1. NaSH (space group R3m): PBE+D3(BJ) atomic volume 16.3 Å³ per atom
2. Sm₃Y₃V₃Fe₂₀ (space group R3m): PBE atomic volume 15.2 Å³ per atom
3. NaNbOH₃ (space group P1̄), at a pressure of 6 GPa: PBE atomic volume 9.9 Å³ per atom
4. SrMgSe₂ (space group R3̄m), (0001)-plane biaxial strain: -0.75%: PBEsol atomic volume 24.5 Å³ per atom